Simulation summary

- CHNH(ads) → HCN(ads) + H(ads) on NiSi(111) with mixed Ni/Si termination: harmonic transition-state theory on RPBE//rev-vdW-DF2 log10 of the forward rate constant in s⁻¹ at 200 °C 2.1, log10 of the forward rate constant in s⁻¹ at 300 °C 4.2, log10 of the forward rate constant in s⁻¹ at 400 °C 5.6, 300 °C reverse rate constant per site at unit coverages, log10(k/s⁻¹) 1.1
- (CH₃)₃CNH₂ adsorbed on the Ru(0001) surface with 1.9 preadsorbed EtCp ligands per nm², 1.59 nm² surface supercell: rev-vdW-DF2 shortest N–Ru bond length between adsorbate and surface 2.26 Å, maximum C–C bond distance in the adsorbate 1.54 Å, intra-adsorbate C–N bond length 1.50 Å
- bare rutile SnO2(110), reaction Sn(acac)* + Hacac(g) → Sn(acac)2* + H* (on O) at a top Sn atom (originally bonded to 5 O), 1.29 nm² cell: r2SCAN+rVV10 (remark: not checked against measurements; a state may be metastable; sensitive to the slab's thickness) ΔE_uptake of the ligand -0.22 eV
- CHCCH adsorbed on Rh(211): r2SCAN+rVV10//rev-vdW-DF2 (remark: the same calculation in rev-vdW-DF2 missed its lab check; the slab's lower magnetic state isn't used) formation energy relative to CH₄(g) and H₂(g) 2.93 eV
- CHNH* → HCN* + H* on Cu(111): rev-vdW-DF2 transition-state N–H bond length for the bond being broken 1.59 Å, rigid-slab imaginary frequency at the first-order saddle point, given as a positive number 916 1/cm, net Bader charge of the adsorbate at the transition state -0.39 e, ZPE(TS) − ZPE(reactant state) -0.25 eV
- breaking of the Sn-O bond by HF(aq) in tin silicate modeled as the cluster Sn(OH)₃-OSi(OH)₃, 3 additional explicit water molecules, 1 M etchant, pathway in which the metal first binds the incoming group: LC-ωPBE-D3(BJ)/SMD//B3LYP-D4 (remark: this method missed its lab check; includes the metal's uptake of water; the metal may hold too few waters; forms with a further bridge, which can be much lower, were left out) Gibbs free energy of association of the separated reactants into the reactant complex at 25 °C -43.8 kJ mol⁻¹, ΔG_TS1 vs. isolated reactants (Sn–F bond making plus 2 H transfers, T = 25 °C) 4.7 kJ mol⁻¹, free energy at 25 °C of the intermediate with the bond unbroken and a new non-aqua ligand on the metal centre, relative to the isolated reactants -34.8 kJ mol⁻¹, Gibbs free energy change ΔG on going from the separated reactants to the second TS (Sn–O scission) at 25 °C -16.9 kJ mol⁻¹, ΔG(separated reactants → product complex) at 25 °C -46.4 kJ mol⁻¹
- amorphous InGaZnO4 (cooled at 3 K/ps), O atom (neighbours Zn at 1.98 Å (which has 4 O), In at 2.03 Å (4 O), In at 2.13 Å (6 O); 2.42 Å from the defect) at an O vacancy (charge +2; the missing O was bonded to 1 In, 1 Ga and 2 Zn; nearest metals Zn at 2.1 Å, Zn at 2.3 Å, In at 2.5 Å, Zn at 3.0 Å and Ga at 3.1 Å): DFT-r2SCAN (remark: such values missed their lab check; a learned potential made the glass; includes a lasting rearrangement of the glass; the sign means little, as η is near 1) ¹⁷O QCC (C_Q) -3.54 MHz, η_Q 0.92
- monoclinic hafnium oxide in P2₁/c, #14, Br_O defect, net charge +3, at the O lattice position having 3 Hf atoms 2.04 to 2.14 Å away: DFT-r2SCAN Q_O (Bader, single atom at r = 4.2 Å from the defect centre) -1.31 e, Q_O (Bader, single atom at r = 4.3 Å from the defect centre) -1.32 e
- amorphous In-Ga oxide (In:Ga = 1:5), Ga atom (bonded to 5 O; to 6 O without the defect; 3.89 Å from the defect) at an O vacancy (charge 0; the missing O was bonded to 2 In and 2 Ga; nearest metals In at 2.0 Å, In at 2.0 Å, Ga at 2.1 Å, Ga at 2.5 Å and Ga at 3.1 Å): LAK on r2SCAN geometries (remark: such values missed their lab check; a learned potential made the glass) nuclear quadrupole coupling constant C_Q of ⁷¹Ga 11.1 MHz
- α-cristobalite SiO2(101) with 4.9 single silanols per nm², etch step (*O)3Zr(OH) + HF(g) + H2O(g) → (*O)3ZrF + H2O(g) + H2O(g) (HF replacing OH, with H2O as the proton's relay; Zr in place of the reacting Si atom), 1.63 nm² cell: r2SCAN+rVV10 (remark: this method missed its lab check on barriers; a barrierless path may exist; a higher saddle may lie on the way; the saddle covers only a later part of the step; the saddle may be that of another motion) barrier height above the first point on the reaction path 0.60 eV, E(TS) − E(separated reactants) -1.62 eV, overall barrier height (greatest energy of any state above any preceding one, desorption steps included) 1.71 eV
- charge-compensated Ca-doped tetragonal ZrO₂ (P42/nmc) with Ca on 3.12% of cation sites and vacancies on 1.56% of O sites, polar-phase (111) in-plane lattice, ε_∥ = -3%, this phase in its lowest-energy epitaxial orientation, single quasirandom Zr₃₁CaO₆₃ supercell: DFT (LDA) (remark: the same calculation in r2SCAN+rVV10 missed its lab check; the tetragonal cell is distorted, and is tetragonal only on average) energy difference from the polar Pca2_1 film, E − E_film(Pca2_1) -46.2 meV per formula unit
- uncovered MgO (100) crystal face, etch step CHF3(g) → CHF2 (on 1 Mg and 1 O) + F (on 1 Mg) (CHF3 breaking its C-F bond), 1.41 nm² supercell: HSE06-D3(BJ)//r2SCAN+rVV10 theoretical pre-reaction bandgap of the thin slab with surface states 4.87 eV, vacuum-aligned HOMO level of the starting slab -6.11 eV, E_LUMO − E_vac of the slab before reaction -1.24 eV, theoretical transition-state bandgap of the thin slab with surface states 4.41 eV, theoretical electronic band gap of the product-adsorbed thin slab, with surface states included 4.86 eV
- amorphous mixed oxide of indium, gallium and zinc in the atomic proportions 4:2:3, O atom (bonded to 2 Ga and 1 Zn; 1.99 Å from the defect) at interstitial H (charge -1; as a hydroxyl; nearest metals Ga at 2.4 Å, Zn at 2.5 Å, Ga at 2.8 Å, Ga at 2.9 Å and In at 3.0 Å): HSE06 on r2SCAN geometries (remark: such values missed their lab check; a learned potential made the glass; it may ionize in a larger cell; metals trap two of the electrons, and in HSE06 such forms are almost never as stable as charge +1; includes a lasting rearrangement of the glass; the sign means little, as η is near 1) ¹⁷O QCC (C_Q) -3.35 MHz
- A-lanthanum oxide, Re_La defect: DFT-r2SCAN (remark: the spin is unsure) on-site magnetic moment of Re in the -4 charge state, integrated over the PAW sphere 1.78 Bohr magnetons
- H₂O adsorbed on H-terminated Ge(111), with one H on each top Ge atom, coverage 0.80 × 10¹⁴ cm⁻², molecular state: r2SCAN+rVV10 surface distortion energy 0.02 eV, E(adsorbate in adsorbed geometry) − E(relaxed free adsorbate) 0.00 eV, interaction energy of adsorbate and substrate frozen in their adsorbed geometries -0.15 eV, adsorption energy contribution from nonlocal vdW correlation -0.08 eV, ΔZPE of adsorption 0.03 eV, harmonic wavenumber of the highest-frequency adsorbate mode 3884 1/cm
- the third transition state in the aqueous cleavage of the Si-N bond of Si(OPO(OH)2)(OH)2-NHSiH3 (a cluster model of nitride in phosphoric acid) by HF2⁻, 3 further explicit waters, etchant at 1 mol/L, associative path; at this point: Si-N breaks: B3LYP-D4/C-PCM Si-N bond distance (bond to the leaving group) 2.563 Å, imaginary frequency magnitude 96 1/cm
- Ga-Zn-O in the amorphous phase (Ga:Zn at. ratio 1:5), Zn atom (neighbours O at 1.87 and 1.89 Å; nearest metal Zn at 2.64 Å; 1.74 Å from the defect) with the most spin in its sphere at an O vacancy (charge +1; the missing O was bonded to 4 Zn; nearest metals Zn at 1.7 Å, Zn at 1.9 Å, Zn at 2.1 Å, Zn at 2.5 Å and Zn at 3.4 Å): LAK on r2SCAN geometries (remark: not checked against measurements; a learned potential made the glass; the isotropic part lacks core polarization; this form is never the stable one in HSE06) contact hyperfine coupling to the Zn-67 nucleus 210 MHz, smallest-magnitude ⁶⁷Zn A-tensor principal component 197 MHz, ⁶⁷Zn hyperfine coupling A_yy (intermediate-magnitude principal value) 203 MHz, ⁶⁷Zn HFC tensor principal value of greatest magnitude 228 MHz
- gas-phase reaction TeH(NMe2) → Te + HNMe2: r2SCAN-D4//PBE0-D3(BJ) (remark: not checked against measurements; the products need a change of spin) enthalpy of activation at 298 K (one step) 123.3 kJ mol⁻¹
- gas-phase dissociative ionization e⁻ + nPr → C2H5⁺ + CH2 + 2 e⁻, parent molecule: propyl radical: CCSD(T)//ωB97X-D3(BJ) (remark: not checked against measurements) thermodynamic threshold energy at 0 K 12.24 eV
- TiH(NH)(ads) → Ti(NH)(ads) + H(ads) on TiN(100) with mixed N/Ti termination: rev-vdW-DF2 (remark: this method missed its lab check) transition-state energy relative to the adsorbed reactant 1.49 eV
- gas-phase formation of Nb(HCOO)Br₄ and HBr from NbBr₅ and HCOOH by protonolysis: PW6B95-D3(BJ)//ωB97X-D3(BJ) (remark: the same calculation in ωB97M-V missed its lab check on transition metals' reaction enthalpies) ΔH_rxn at 298 K -5.0 kJ mol⁻¹
- oxygen vacancy with incorporated hydrogen near the interface between amorphous Al₂O₃ and the amorphous InGaZnO₄ beneath it, within non-crystalline Al₂O₃, 5.1 Å from interface no. 2: HISS (remark: one site in one model; a metastable level in HSE06; the passivant doesn't stay bonded at the defect; the same calculation in HSE06 missed its lab check) E(+2/+1) − E_V, with E_V of amorphous InGaZnO₄ 1.38 eV
- amorphous Si₃N₄ with surface densities of 4.3 NH₂ and 4.3 NH per nm², dicarbonyl(cyclopentadienyl)cobalt adsorbed, 10 Pa gas pressure, 1.16 nm² cell: transition-state theory on optB88-vdW//r2SCAN+rVV10 (remark: not checked against measurements; one patch of a glass that a learned potential made; the slab has a lower form) common logarithm of the fraction of sites occupied by the intact molecule at equilibrium at 250 °C, disregarding reactions -6.0
- Ga₂O₃ (amorphous), Ga atom (bonded to 4 O; 3.98 Å from the defect) at interstitial H (charge -1; as H on metal; nearest metals Ga at 1.6 Å, Ga at 2.2 Å, Ga at 2.5 Å, Ga at 2.6 Å and Ga at 3.2 Å): DFT-r2SCAN (remark: such values missed their lab check; a learned potential made the glass; usually not the lowest form at this charge; includes a lasting rearrangement of the glass) nuclear quadrupole coupling constant C_Q of ⁷¹Ga 26.1 MHz, η_Q 0.87